First-principles data

Formula  Space group  System  Theory  Remark  Result
InMo6Se8 Chevrel phase  -  DFT-r2SCAN optimised crystal structure  r2SCAN  -  ρ₀λ product along a (constant mean free path approximation) 44.2 ×10⁻¹⁶ Ω m²; c-axis ρ₀λ figure of merit in the constant-mean-free-path approximation 39.3 ×10⁻¹⁶ Ω m²; resistivity times electron mean free path (same λ for all states, from the directional mean of the conductivity) 42.4 ×10⁻¹⁶ Ω m²
La2CCl  R-3m  r2SCAN structure  r2SCAN with spin–orbit coupling  -  ρ₀λ product along a (constant mean free path approximation) 15.9 ×10⁻¹⁶ Ω m²; c-axis ρ₀λ figure of merit in the constant-mean-free-path approximation 77.4 ×10⁻¹⁶ Ω m²; resistivity times electron mean free path (same λ for all states, from the directional mean of the conductivity) 21.6 ×10⁻¹⁶ Ω m²
SrAu3Al2  Pnma  r2SCAN-optimized geometry with lattice parameters b < c < a  HSE06  -  ρ₀λ product along a (constant mean free path approximation) 25.5 ×10⁻¹⁶ Ω m²; ρ₀λ product along b (constant mean free path approximation) 19.1 ×10⁻¹⁶ Ω m²; c-axis ρ₀λ figure of merit in the constant-mean-free-path approximation 22.8 ×10⁻¹⁶ Ω m²; resistivity times electron mean free path (same λ for all states, from the directional mean of the conductivity) 22.1 ×10⁻¹⁶ Ω m²
SnNbS2  P63/mmc  DFT-r2SCAN optimised crystal structure  r2SCAN  -  ρ₀λ product along a (constant mean free path approximation) 17.5 ×10⁻¹⁶ Ω m²; c-axis ρ₀λ figure of merit in the constant-mean-free-path approximation 71.8 ×10⁻¹⁶ Ω m²; resistivity times electron mean free path (same λ for all states, from the directional mean of the conductivity) 23.4 ×10⁻¹⁶ Ω m²
pentatitanium trisilicide  P63/mcm  -  TASK  not checked against measurements  ρ₀λ product along a (constant mean free path approximation) 27.5 ×10⁻¹⁶ Ω m²; c-axis ρ₀λ figure of merit in the constant-mean-free-path approximation 16.0 ×10⁻¹⁶ Ω m²; ρλ averaged over directions at constant λ 22.2 ×10⁻¹⁶ Ω m²
La3Pt4  R-3  DFT-r2SCAN optimised crystal structure  HSE06  -  ρ₀λ product along a (constant mean free path approximation) 37.4 ×10⁻¹⁶ Ω m²; c-axis ρ₀λ figure of merit in the constant-mean-free-path approximation 19.6 ×10⁻¹⁶ Ω m²; resistivity times electron mean free path (same λ for all states, from the directional mean of the conductivity) 28.7 ×10⁻¹⁶ Ω m²
Ca2Ni12As7  P-6  DFT-r2SCAN optimised crystal structure  PBEsol  -  ρ₀λ product along a (constant mean free path approximation) 28.2 ×10⁻¹⁶ Ω m²; c-axis ρ₀λ figure of merit in the constant-mean-free-path approximation 10.1 ×10⁻¹⁶ Ω m²; resistivity times electron mean free path (same λ for all states, from the directional mean of the conductivity) 17.6 ×10⁻¹⁶ Ω m²
half-Heusler MgPtSb  -  DFT-r2SCAN optimised crystal structure  r2SCAN  -  ρ₀λ figure of merit in the constant-mean-free-path approximation 11.5 ×10⁻¹⁶ Ω m²
MgRuSn4  I4/mcm  DFT-r2SCAN optimised crystal structure  r2SCAN  -  ρ₀λ product along a (constant mean free path approximation) 74.7 ×10⁻¹⁶ Ω m²; c-axis ρ₀λ figure of merit in the constant-mean-free-path approximation 24.1 ×10⁻¹⁶ Ω m²; resistivity times electron mean free path (same λ for all states, from the directional mean of the conductivity) 44.0 ×10⁻¹⁶ Ω m²
SrCdGe  Pnma  after r2SCAN structural relaxation, unit cell with b < a < c  LAK  its Fermi surface is small, so slight doping could change this greatly  ρ₀λ product along a (constant mean free path approximation) 355 ×10⁻¹⁶ Ω m²; ρ₀λ product along b (constant mean free path approximation) 239 ×10⁻¹⁶ Ω m²; c-axis ρ₀λ figure of merit in the constant-mean-free-path approximation 199 ×10⁻¹⁶ Ω m²; resistivity times electron mean free path (same λ for all states, from the directional mean of the conductivity) 250 ×10⁻¹⁶ Ω m²
Chevrel-phase Mo3Te4  -  DFT-r2SCAN optimised crystal structure  r2SCAN with spin–orbit coupling  its Fermi surface is small, so slight doping could change this greatly  ρ₀λ product along a (constant mean free path approximation) 136 ×10⁻¹⁶ Ω m²; c-axis ρ₀λ figure of merit in the constant-mean-free-path approximation 219 ×10⁻¹⁶ Ω m²; resistivity times electron mean free path (same λ for all states, from the directional mean of the conductivity) 156 ×10⁻¹⁶ Ω m²
MoPt  Pmma  after r2SCAN structural relaxation, unit cell with b < a < c  r2SCAN  -  ρ₀λ product along a (constant mean free path approximation) 8.64 ×10⁻¹⁶ Ω m²; ρ₀λ product along b (constant mean free path approximation) 7.43 ×10⁻¹⁶ Ω m²; c-axis ρ₀λ figure of merit in the constant-mean-free-path approximation 18.8 ×10⁻¹⁶ Ω m²; resistivity times electron mean free path (same λ for all states, from the directional mean of the conductivity) 9.88 ×10⁻¹⁶ Ω m²
SrPd2Si2  I4/mmm  r2SCAN structure  LAK  -  ρ₀λ product along a (constant mean free path approximation) 10.8 ×10⁻¹⁶ Ω m²; c-axis ρ₀λ figure of merit in the constant-mean-free-path approximation 11.7 ×10⁻¹⁶ Ω m²; resistivity times electron mean free path (same λ for all states, from the directional mean of the conductivity) 11.1 ×10⁻¹⁶ Ω m²
AuAl  P21/m  after r2SCAN structural relaxation, unit cell with b < a < c  HSE06  -  resistivity times electron mean free path (same λ for all states, from the directional mean of the conductivity) 13.7 ×10⁻¹⁶ Ω m²
MoPt2  Immm  -  r2SCAN with spin–orbit coupling  not checked against measurements; the lattice has imaginary phonons at 295 K in one or more functionals  ρ₀λ product along a (constant mean free path approximation) 5.21 ×10⁻¹⁶ Ω m²; ρ₀λ product along b (constant mean free path approximation) 11.6 ×10⁻¹⁶ Ω m²; c-axis ρ₀λ figure of merit in the constant-mean-free-path approximation 17.6 ×10⁻¹⁶ Ω m²; ρλ averaged over directions at constant λ 8.95 ×10⁻¹⁶ Ω m²
TiIrGe  Pnma  after r2SCAN structural relaxation, unit cell with b < a < c  HSE06  -  ρ₀λ product along a (constant mean free path approximation) 24.5 ×10⁻¹⁶ Ω m²; ρ₀λ product along b (constant mean free path approximation) 18.0 ×10⁻¹⁶ Ω m²; c-axis ρ₀λ figure of merit in the constant-mean-free-path approximation 12.5 ×10⁻¹⁶ Ω m²; resistivity times electron mean free path (same λ for all states, from the directional mean of the conductivity) 17.0 ×10⁻¹⁶ Ω m²
Chevrel-phase YMo6Se8  -  DFT-r2SCAN optimised crystal structure  HSE06  -  ρ₀λ product along a (constant mean free path approximation) 100 ×10⁻¹⁶ Ω m²; c-axis ρ₀λ figure of merit in the constant-mean-free-path approximation 26.1 ×10⁻¹⁶ Ω m²; resistivity times electron mean free path (same λ for all states, from the directional mean of the conductivity) 51.5 ×10⁻¹⁶ Ω m²
SrIn4  I4/mmm  r2SCAN structure  r2SCAN with spin–orbit coupling  -  ρ₀λ product along a (constant mean free path approximation) 23.7 ×10⁻¹⁶ Ω m²; c-axis ρ₀λ figure of merit in the constant-mean-free-path approximation 66.3 ×10⁻¹⁶ Ω m²; resistivity times electron mean free path (same λ for all states, from the directional mean of the conductivity) 30.2 ×10⁻¹⁶ Ω m²
B2 YIn  -  DFT-r2SCAN optimised crystal structure  PBEsol  -  ρ₀λ figure of merit in the constant-mean-free-path approximation 21.5 ×10⁻¹⁶ Ω m²
rock-salt NbC  Fm-3m  -  TASK  not checked against measurements  ρ₀λ figure of merit in the constant-mean-free-path approximation 7.16 ×10⁻¹⁶ Ω m²
lutetium nickel borocarbide  I4/mmm  DFT-r2SCAN optimised crystal structure  r2SCAN  -  ρ₀λ product along a (constant mean free path approximation) 9.65 ×10⁻¹⁶ Ω m²; c-axis ρ₀λ figure of merit in the constant-mean-free-path approximation 9.77 ×10⁻¹⁶ Ω m²; resistivity times electron mean free path (same λ for all states, from the directional mean of the conductivity) 9.69 ×10⁻¹⁶ Ω m²
LuNi4Sn  F-43m  DFT-r2SCAN optimised crystal structure  HSE06  -  ρ₀λ figure of merit in the constant-mean-free-path approximation 15.3 ×10⁻¹⁶ Ω m²
Ti3Rh2In3  P-62m  DFT-r2SCAN optimised crystal structure  r2SCAN  -  ρ₀λ product along a (constant mean free path approximation) 44.4 ×10⁻¹⁶ Ω m²; c-axis ρ₀λ figure of merit in the constant-mean-free-path approximation 15.8 ×10⁻¹⁶ Ω m²; resistivity times electron mean free path (same λ for all states, from the directional mean of the conductivity) 27.7 ×10⁻¹⁶ Ω m²
γ2-CoZn13  -  r2SCAN-optimized geometry, lattice parameters a > b > c  r2SCAN  -  resistivity times electron mean free path (same λ for all states, from the directional mean of the conductivity) 17.8 ×10⁻¹⁶ Ω m²
La2MgNi2  P4/mbm  r2SCAN structure  PBEsol  -  ρ₀λ product along a (constant mean free path approximation) 19.7 ×10⁻¹⁶ Ω m²; c-axis ρ₀λ figure of merit in the constant-mean-free-path approximation 14.4 ×10⁻¹⁶ Ω m²; resistivity times electron mean free path (same λ for all states, from the directional mean of the conductivity) 17.5 ×10⁻¹⁶ Ω m²
LaCuSb2  P4/nmm  DFT-r2SCAN optimised crystal structure  r2SCAN  without dispersion, so weakly bound layers or chains may lie too far apart  ρ₀λ product along a (constant mean free path approximation) 15.5 ×10⁻¹⁶ Ω m²; c-axis ρ₀λ figure of merit in the constant-mean-free-path approximation 126 ×10⁻¹⁶ Ω m²; resistivity times electron mean free path (same λ for all states, from the directional mean of the conductivity) 21.9 ×10⁻¹⁶ Ω m²
Zr2Ni2In  P4/mbm  DFT-r2SCAN optimised crystal structure  LAK  -  ρ₀λ product along a (constant mean free path approximation) 31.4 ×10⁻¹⁶ Ω m²; c-axis ρ₀λ figure of merit in the constant-mean-free-path approximation 7.77 ×10⁻¹⁶ Ω m²; resistivity times electron mean free path (same λ for all states, from the directional mean of the conductivity) 15.6 ×10⁻¹⁶ Ω m²
Y6Pt13Ga4  Im-3m  DFT-r2SCAN optimised crystal structure  HSE06  -  ρ₀λ figure of merit in the constant-mean-free-path approximation 31.5 ×10⁻¹⁶ Ω m²
CsCl-type osmium monosilicide  -  -  r2SCAN with spin–orbit coupling  not checked against measurements  ρ₀λ figure of merit in the constant-mean-free-path approximation 22.3 ×10⁻¹⁶ Ω m²
Heusler LiNi2Sn  -  DFT-r2SCAN optimised crystal structure  r2SCAN  the lattice has imaginary phonons at 295 K in one or more functionals  ρ₀λ figure of merit in the constant-mean-free-path approximation 7.32 ×10⁻¹⁶ Ω m²
Rh3Tl2S2  R-3m  DFT-r2SCAN optimised crystal structure  HSE06  -  ρ₀λ product along a (constant mean free path approximation) 20.1 ×10⁻¹⁶ Ω m²; c-axis ρ₀λ figure of merit in the constant-mean-free-path approximation 18.8 ×10⁻¹⁶ Ω m²; resistivity times electron mean free path (same λ for all states, from the directional mean of the conductivity) 19.6 ×10⁻¹⁶ Ω m²
TaReSi  Ima2  structure optimized with r2SCAN, axes chosen so that b > a > c  r2SCAN  -  ρ₀λ product along a (constant mean free path approximation) 46.4 ×10⁻¹⁶ Ω m²; ρ₀λ product along b (constant mean free path approximation) 41.0 ×10⁻¹⁶ Ω m²; c-axis ρ₀λ figure of merit in the constant-mean-free-path approximation 63.7 ×10⁻¹⁶ Ω m²; resistivity times electron mean free path (same λ for all states, from the directional mean of the conductivity) 48.7 ×10⁻¹⁶ Ω m²